Calculated properties

With DFT (r2SCAN), we obtain for the (10-14) surface of CaZrSe2 [R-3m] a surface energy of 0.45 J/m2. With DFT (r2SCAN), we obtain for a hexagonal Pd₂Ge(112̄1) slab a surface energy of 1.27 J/m2. With r2SCAN+rVV10, we obtain for a spinel trisilicon tetranitride(310) slab a surface energy of 3.36 J/m2. Experimentally, Si3N4 (phase not stated) has a mean surface energy of 1.8 J/m² (powder, clean, not oxidised). With DFT (r2SCAN), we obtain for the (110) surface of ZrNb12N [I4/mmm] a surface energy of 2.20 J/m2. Calculations on a rhombohedral AlGa₂O₄(011̄2) slab [R3m] with DFT (r2SCAN) (remark: may be polar) yield a surface energy of 1.29 J/m2. With DFT (r2SCAN), we obtain for an orthorhombic BeNi₂FeB₂(113) slab [Fmm2] a surface energy of 2.36 J/m2. With r2SCAN+rVV10, we obtain for a tetragonal ordered MgTe₀.₈S₀.₂(118) slab [I4̄m2] a surface energy of 0.55 J/m2. Calculations on the (010) surface of Mg8Ni3Mn2O13 [Cm] with r2SCAN+U yield a surface energy of 2.25 J/m2.